First-principles data

## CaAl2Ge2O8 (P-3)
DFT (r2SCAN) results
shear modulus G: 42.1 GPa
elastic modulus: 111 GPa
Poisson's ratio σ: 0.32
theoretical density: 3.43 g cm⁻³
bulk modulus −V(∂P/∂V): 99.5 GPa
universal anisotropy index A^U: 0.46

## triclinic C₄H₁₀Cl₃N₂O₂U (#2)
r2SCAN+rVV10 results
shear modulus G: 8.1 GPa
elastic modulus: 20.8 GPa
Poisson's ratio σ: 0.28
theoretical density: 2.77 g cm⁻³
bulk modulus −V(∂P/∂V): 13.4 GPa
universal anisotropy index A^U: 2.6

## RhGa2Al (Cmcm)
DFT (r2SCAN) results
shear modulus G: 49.8 GPa
elastic modulus: 131 GPa
Poisson's ratio σ: 0.32
theoretical density: 7.40 g cm⁻³
bulk modulus −V(∂P/∂V): 106 GPa
universal anisotropy index A^U: 2.4

## CaCoIr (Imma)
DFT (r2SCAN) results
shear modulus G: 53.5 GPa
elastic modulus: 140 GPa
Poisson's ratio σ: 0.31
theoretical density: 9.54 g cm⁻³
bulk modulus −V(∂P/∂V): 120 GPa
universal anisotropy index A^U: 0.23

## monoclinic TaNb₂Se₄ (#12)
DFT (r2SCAN) results
shear modulus G: 58.6 GPa
elastic modulus: 145 GPa
Poisson's ratio σ: 0.24
theoretical density: 8.04 g cm⁻³
bulk modulus −V(∂P/∂V): 92.5 GPa
universal anisotropy index A^U: 0.37

## triclinic C₁₄H₁₄CuN₄O₈ (#2)
r2SCAN+rVV10 results
shear modulus G: 9.2 GPa
elastic modulus: 24.5 GPa
Poisson's ratio σ: 0.32
theoretical density: 1.99 g cm⁻³
bulk modulus −V(∂P/∂V): 19.7 GPa
universal anisotropy index A^U: 3.7

## Ta2Nb5W5 (C2/m)
DFT (r2SCAN) results
shear modulus G: 65.7 GPa
elastic modulus: 180 GPa
Poisson's ratio σ: 0.37
theoretical density: 14.2 g cm⁻³
bulk modulus −V(∂P/∂V): 230 GPa
universal anisotropy index A^U: 0.36

## V6Cr5Al (Immm)
DFT (r2SCAN) results
shear modulus G: 59.3 GPa
elastic modulus: 154 GPa
Poisson's ratio σ: 0.30
theoretical density: 6.35 g cm⁻³
bulk modulus −V(∂P/∂V): 126 GPa
universal anisotropy index A^U: 0.35

## rhombohedral SrCa₂Pt₉ (#166)
DFT (r2SCAN) results
shear modulus G: 66.3 GPa
elastic modulus: 175 GPa
Poisson's ratio σ: 0.32
theoretical density: 14.3 g cm⁻³
bulk modulus −V(∂P/∂V): 161 GPa
universal anisotropy index A^U: 0.39

## FeGe2 (I4/mcm)
DFT (r2SCAN) results
shear modulus G: 88.2 GPa
elastic modulus: 212 GPa
Poisson's ratio σ: 0.20
theoretical density: 7.77 g cm⁻³
bulk modulus −V(∂P/∂V): 118 GPa
universal anisotropy index A^U: 0.55
measured: density 7.7 g/cm³ (tetragonal)

## LaRe2Si2 (Imma)
DFT (r2SCAN) results
shear modulus G: 103 GPa
elastic modulus: 252 GPa
Poisson's ratio σ: 0.22
theoretical density: 10.2 g cm⁻³
bulk modulus −V(∂P/∂V): 148 GPa
universal anisotropy index A^U: 0.13
measured: density 10.42 g/cm³ (single crystal, X-ray density, X-ray diffraction)

## monoclinic La₈CuAl₂ (#12)
DFT (r2SCAN) results
shear modulus G: 14.9 GPa
elastic modulus: 39.3 GPa
Poisson's ratio σ: 0.32
theoretical density: 6.03 g cm⁻³
bulk modulus −V(∂P/∂V): 34.8 GPa
universal anisotropy index A^U: 1.4